First-principles data

* amorphous SiO2 with 4.1 OH per nm², HfCl4 adsorbed on a full inhibitor layer of bis(dimethylamino)dimethylsilane (bound by SiMe2(NMe2)2 + H* → SiC4H12N* + C2H7N; 2.1 per nm²), 1.45 nm² cell, gas at 10 Pa: transition-state theory on rev-vdW-DF2//r2SCAN+rVV10 (remark: not checked against measurements; one patch of a glass that a learned potential made; the slab has a lower form; with estimated vibrations) log10 of the equilibrium fractional coverage by the intact molecule at 250 °C, ignoring reactions -6.7
* amorphous Ga2O3, Ga atom (bonded to 5 O; 3.94 Å from the defect) at an O vacancy holding two H (charge 0; as two H on metals; the missing O was bonded to 3 Ga; nearest metals Ga at 1.6 Å, Ga at 1.8 Å, Ga at 2.7 Å, Ga at 2.8 Å and Ga at 3.4 Å): LAK on r2SCAN geometries (remark: such values missed their lab check; a learned potential made the glass) ⁷¹Ga NMR quadrupolar coupling parameter C_Q -14.1 MHz
* Si on an outer site of N in free-standing monolayer MoSi2N4: rev-vdW-DF2 stable defect charge q (E_F = midgap) -1 e
* an isolated pair of neutral Sb and Bi atoms, lowest electronic state found, spin-unrestricted: scalar-relativistic r2SCAN (remark: spin-contaminated, so the true ground state's may differ) excess of α over β electrons at an interatomic distance of 0.9 Å 0.00
* amorphous InGaZnO4 (cooled at 270 K/ps), O atom (neighbours Zn at 1.90 Å (which has 4 O), Zn at 2.00 Å (4 O), Zn at 2.02 Å (5 O), Zn at 2.10 Å (4 O); 2.6 Å from the defect) at interstitial H (charge -1; as H on metal; nearest metals Zn at 1.7 Å, Zn at 1.7 Å, Zn at 2.4 Å, Zn at 2.5 Å and Zn at 3.0 Å): r2SCAN ΔSCF (remark: not checked against measurements; a learned potential made the glass; usually not the lowest form at this charge; without the cell's charged background, about 0.2 eV higher per unit of positive charge) O 1s XPS binding energy shift vs. the mean over O atoms in the defect-free film -0.98 eV
* AlSb (aluminum antimonide), arsenic replacing antimony, charge state q = 0: DFT-r2SCAN As–Al distance to the 4 nearest Al neighbors 2.52 angstrom, As–Al stretching force constant for the 4 nearest Al neighbors 4.5 eV/Å²
* Cu (Fm-3m), B_i-C_i defect pair, supercell of 108 sites, d(B–C) = 4.35 Å, no host neighbors in common, CN(B–Cu) = 6, CN(C–Cu) = 6: PBEsol on rescaled r2SCAN geometries (remark: not checked against measurements; the lone B has another site of nearly the same energy) binding energy E_b (positive values indicate an attractive interaction) 0.053 eV
* polar o-Hf0.5Zr0.5O2 with 6.25% of the cations replaced by Si, (001) layer, -2% biaxial strain, one quasi-random Hf15Zr15Si2O64 structure, lowest polarization-inversion path found with no constraint on the path, 32 formula units: DFT-PBEsol (remark: not checked against measurements; the path passes a structure below both polar states) activation barrier for ferroelectric switching 9.4 meV per formula unit